the aqueous cleavage of the Si-N bond of Si(NH2)F2-N(SiH3)2 (a cluster model of silicon nitride) by water, 3 further explicit waters, in pure water, associative path | LC-ωPBE-D3(BJ)/SMD//B3LYP-D4 (remark: this method missed its lab check; probably overstates the barrier, as another protonated group would leave first; ωB97M-V's Si-N barriers are far below those from measured etch rates) | Gibbs energy barrier at 25 °C (largest rise from the reactants or any minimum reached first): 45.8 kJ/mol | log10 of the Eyring rate per bond in s⁻¹ (25 °C, in pure water): 4.8
cleavage of the Ti–O bond by H<sub>2</sub>O<sub>2</sub> (O–O bond retained) in water for the Ti(OH)<sub>2</sub>F-OTi(OH)<sub>3</sub> cluster model of TiO<sub>2</sub>, plus 3 explicit H2O, etchant conc. 1 M, route beginning with attachment of the incoming group to the metal | PBE0-D3(BJ)/SMD//B3LYP-D4 (remark: this method missed its lab check; the metal has fewer neighbors than in many solids, so may react far more easily than its film; the metal may hold too few waters; ωB97M-V's barriers on metals are below measured ones; forms with a further bridge, which can be much lower, were left out) | Gibbs energy barrier at 25 °C (largest rise from the reactants or any minimum reached first): 51.0 kJ/mol | log10 of the Eyring rate per bond in s⁻¹ (25 °C, 1 mol/L of etchant): 3.9
aqueous Ge-H scission on germanium (Ge(GeH<sub>3</sub>)<sub>2</sub>F-H cluster) with F⁻ as the etching species, extra explicit waters: 3, etchant: 1 M, mechanism: associative | ωB97M-V/C-PCM//B3LYP-D4 (remark: this method missed its lab check; ωB97M-V's barriers for Ge and SiGe are far above those from measured etch rates) | Gibbs energy barrier at 25 °C (largest rise from the reactants or any minimum reached first): 156.5 kJ/mol | log10 of the Eyring rate per bond in s⁻¹ (25 °C, 1 mol/L of etchant): -14.6
aqueous cleavage of the B-O bond of B(OH)2-OSi(OH)3 (a cluster model of borosilicate glass) by F⁻ with NH4⁺, 3 additional explicit water molecules, 1 M preassociated etchant, associative pathway | LC-ωPBE-D3(BJ)/SMD//B3LYP-D4 (remark: this method missed its lab check) | Gibbs energy barrier at 25 °C (largest rise from the reactants or any minimum reached first): 66.3 kJ/mol | log10 of the Eyring rate per bond in s⁻¹ (25 °C, 1 mol/L of preassociated etchant): 1.2
Y-O bond breaking by aqueous HF/H<sub>3</sub>O⁺ etchant in the Y(OH)<sub>2</sub>(H<sub>2</sub>O)-OSi(OH)<sub>3</sub> cluster model of Y silicate, pathway with the new ligand coordinating to the metal first, 3 additional explicit waters, preformed etchant complex at 1 mol/L | LC-ωPBE-D3(BJ)/SMD//B3LYP-D4 (remark: this method missed its lab check; the metal has fewer neighbors than in many solids, so may react far more easily than its film; the metal may hold too few waters; ωB97M-V's barriers on metals are below measured ones; forms with a further bridge, which can be much lower, were left out) | Gibbs energy barrier at 25 °C (largest rise from the reactants or any minimum reached first): 42.5 kJ/mol | log10 of the Eyring rate per bond in s⁻¹ (25 °C, 1 mol/L of preassociated etchant): 5.3
Ge–H bond oxidation in Ge(GeH<sub>3</sub>)<sub>3</sub>-H (Ge cluster model) by aqueous HO<sub>2</sub>⁻, 3 extra explicit waters, c(etchant) = 1 mol/L, oxidation in one step | LC-ωPBE-D3(BJ)/SMD//B3LYP-D4 (remark: this method missed its lab check; ωB97M-V's barriers for Ge and SiGe are far above those from measured etch rates) | Gibbs energy barrier at 25 °C (largest rise from the reactants or any minimum reached first): 151.0 kJ/mol | log10 of the Eyring rate per bond in s⁻¹ (25 °C, 1 mol/L of etchant): -13.7
combined attack of HF(aq) and H<sub>3</sub>O⁺(aq) that cleaves the Si–N bond in silicon nitride modeled as the cluster Si(NHSiH<sub>3</sub>)(NH<sub>2</sub>)<sub>2</sub>-NH<sub>2</sub>, 3 additional explicit water molecules, 1 M preassociated etchant, associative pathway | ωB97M-V/SMD//B3LYP-D4 (remark: this method missed its lab check; ωB97M-V's Si-N barriers are far below those from measured etch rates) | Gibbs energy barrier at 25 °C (largest rise from the reactants or any minimum reached first): 31.0 kJ/mol | log10 of the Eyring rate per bond in s⁻¹ (25 °C, 1 mol/L of preassociated etchant): 7.4
aqueous oxidation of the Si-H bond of Si(SiH3)(PH2)(OH)-H (a cluster model of silicon with phosphorus) by HO2⁻, 3 extra explicit H2O, [etchant] = 1 M, multistep oxidation pathway | r2SCAN-D4/SMD//B3LYP-D4 (remark: this method missed its lab check) | Gibbs energy barrier at 25 °C (largest rise from the reactants or any minimum reached first): 28.8 kJ/mol | log10 of the Eyring rate per bond in s⁻¹ (25 °C, 1 mol/L of etchant): 7.7